DFT results

Compound & Space group & Case & Method & Remark & Result \\
\hline
aluminum nitride (AlN) & #186 & wurtzite structure, in tension along [0001], other stresses relaxed & DFT-r2SCAN & this method missed its lab check & ideal tensile strength (first maximum of the true stress) 42.7 GPa; ideal strength to Young's modulus ratio 0.124 \\
Mo(110)-(2×1)-O (θ = 1/2, 3-fold hollow sites) & - & N atom (in C8H24N4Ta; bonded to 2 C and Ta; one of 3 alike) of reacted Ta(NMe2)5 (split into C8H24N4Ta (on Mo and O) and C2H6N (on Mo)), coverage 0.89 per nm² & r2SCAN on r2SCAN+rVV10 geometries & other products may be lower & Bader charge on N in the ground state -1.23 e; highest minus lowest initial-state N 1s core-level shift (CLS) among like atoms 0.22 eV \\
gas-phase reaction MoOCl3 → MoOCl2 + Cl & - & - & ωB97M-V//PBE0-D3(BJ) & - & enthalpy of reaction at 298 K 314.5 kJ mol⁻¹ \\
the reaction [CH3][N]1[Si]2[N]([CH3])[C]12[CH3]* → cyclo[C(CH3)(NCH3)N(CH3)Si]* on Ru(10-11) & - & - & rev-vdW-DF2 & further bonds break past the saddle & N-Si bond length in the transition state (breaking bond) 2.21 Å; transition-state imaginary-mode wavenumber with immobile slab atoms, sign dropped 72 cm⁻¹; net adsorbate charge at the transition state from Bader analysis 0.50 e; ΔZPE‡ (forward) -0.01 eV \\
homolytic cleavage of the Sn–S bond in gaseous SnS & - & - & CCSD(T)//ωB97X-D3(BJ) & not checked against measurements; an atom's spin-orbit lowering may be too small & bond dissociation energy at 0 K 4.82 eV \\
a-In-Zn-O (cation ratio In:Zn = 2:1) & - & O atom (bonded to 2 In and 2 Zn; 2.75 Å from the defect) at an O vacancy holding one H (charge +1; as H on metal; the missing O was bonded to 3 In and 1 Zn; nearest metals Zn at 2.2 Å, In at 2.2 Å, In at 2.3 Å, In at 2.3 Å and Zn at 3.4 Å) & DFT-r2SCAN & not checked against measurements; a learned potential made the glass; without the cell's charged background, about 0.2 eV higher per unit of positive charge; with the core hole its sign may differ & O 1s binding energy shift in the initial-state approximation, relative to the O mean in the pristine film 0.45 eV; initial-state contribution to the O 1s binding energy shift, referenced to the same atom with no defect present 0.13 eV \\
indium gallium zinc oxide (ZnInGaO4) & #160 & La substituting for In, ordered model, neutral, 1e20 defects/cm³, 300 K, relaxation-time approximation & PBEsol (partly with r2SCAN force constants) + T-matrix and Boltzmann transport & the same calculation in r2SCAN missed its lab check; the real, disordered material conducts heat much less well & 50% accumulation frequency of the lattice thermal conductivity 1.5 THz; phonon mean-free-path threshold below which 50% of heat conduction occurs 210 nm \\
aqueous-phase reaction in which peroxyacetic acid oxidizes the Si–H bond of the silicon model cluster SiH2(SiH3)–H & - & 3 further explicit waters, etchant at 1 mol/L, multistep oxidation & ωB97M-V/SMD//B3LYP-D4 & this method missed its lab check & electronic energy of the reactant complex relative to the isolated reactants -24.4 kJ mol⁻¹; TS1 electronic energy relative to the free reactants (Si-O bond forms) 78.5 kJ mol⁻¹; relative electronic energy of the adduct intermediate (separated reactants set to zero) 53.1 kJ mol⁻¹; electronic energy of the second transition state relative to the separated reactants (H-O forms, Si-H breaks, O-O breaks and H transfer) 103.9 kJ/mol; electronic energy of the post-reaction complex with respect to the separated reactants -454.2 kJ mol⁻¹ \\
aqueous oxidation of the Si-Si bond of SiH2(OH)-SiH2BH3⁻ (a cluster model of boron-doped silicon) by H2O2 & - & 3 further explicit waters, etchant at 1 mol/L, an alternative to the lowest path found, multistep oxidation & DLPNO-CCSD(T)/CBS//B3LYP-D4 plus ωB97M-V/SMD solvation & this method missed its lab check & overall free-energy barrier ΔG‡ (25 °C, largest climb from the reactants or any earlier minimum) 120.8 kJ mol⁻¹ \\
alpha-quartz SiO2 & P3221 & S on O's site, charge +1, spin 1/2, about C1 symmetry, nucleus: S with 2 Si at 2.17 to 2.18 Å, part of the defect and with the most spin & DD-PBE0 on HSE06 geometries & - & ³³S nuclear quadrupole coupling constant -35.6 MHz; net unpaired spin inside the atomic Voronoi polyhedron 0.869 electrons \\
a 5-layer stack of BN in Ab Bc Ca Bc Cb stacking & - & sites lettered from the bottom, anions in capitals & r2SCAN+rVV10 & - & interlayer gap d between layers 1 and 2 from the bottom, measured between facing atomic planes 3.277 Å; interlayer gap d between layers 2 and 3 from the bottom, measured between facing atomic planes 3.263 Å; interlayer gap d between layers 3 and 4 from the bottom, measured between facing atomic planes 3.261 Å; interlayer gap d between layers 4 and 5 from the bottom, measured between facing atomic planes 3.285 Å \\
pair of neutral Tc and Ta atoms in vacuum & - & lowest electronic state found, relative to the separate atoms & scalar-relativistic MP2 & not checked against measurements; lacks spin-orbit coupling, which matters here; less sure, as one determinant describes the pair poorly & interatomic potential at 1.3 Å 36.70 eV; interatomic potential at 2 Å -4.964 eV \\